Formula & Space group & Case & Theory & Remark & Result \\
\hline
fluorinated (-111) surface of monoclinic HfO$_2$ with 18.3 F atoms per nm² & - & ligand transfer F* + SiCl(CH3)3 → Cl* + SiF(CH3)3, which hands Cl to a top Hf atom (originally bonded to 5 F and 3 O), 1.31 nm² surface cell & ωB97M-V//r2SCAN+rVV10 & r2SCAN+rVV10 missed its lab check on barriers; a lower path may exist; a surface atom is also pulled from its site; the starting site has a lower form; the surface is metastable, as it has a lower form & activation barrier (from the adsorbed state) 1.49 eV; transition-state energy (relative to the separated reactants) 0.84 eV; reverse barrier (from the adsorbed products) 0.68 eV; overall barrier (largest rise from any state to a later one, desorption included) 1.49 eV \\
bare rutile TiO2(110) & - & ordered monolayer of the thiol C11H25NS (R-SH → RS* + H*, R = 11-aminoundecyl, H* on a surface anion) & BEEF-vdW on rev-vdW-DF2 geometries & not checked against measurements; sensitive to the slab's thickness; a small difference, which magnifies errors; at one density or more, not every molecule is bonded to the surface; at one density or more, protons moved, so the layer isn't quite the equation's product & reaction energy per added molecule (on going from 3.49 to 5.23 per nm², negative if favourable) -1.1 eV \\
MgO & Fm-3m & Sc on Mg's site next to Sc on Mg's site, charge 0, spin 1, about D2h symmetry, nucleus: O with 5 Mg at 2.07 to 2.12 Å and 1 Sc at 2.25 Å, 2.25 Å from the atom with the most spin, mean of 4 alike & DD-PBE0 on HSE06 geometries & the sign means little, as η is near 1 & quadrupole coupling eQVzz/h of ¹⁷O 0.27 MHz \\
rutile GeO$_2$ (P42/mnm) with a 6.25% Mo fraction on the Ge sublattice (2.2×10²¹ cm⁻³) & - & regularly spaced neutral dopants, constrained to the pristine r2SCAN cell, no SO coupling & LAK on r2SCAN geometries & not checked against measurements; one dopant per cell can't show mixed charge states & number of free carriers per dopant in the host's bands 0.00 \\